Computed values

Task: estimate the r2SCAN+rVV10 result for Se3TeY4 (P63/mmc).
Answer: formation enthalpy -1.94 eV per atom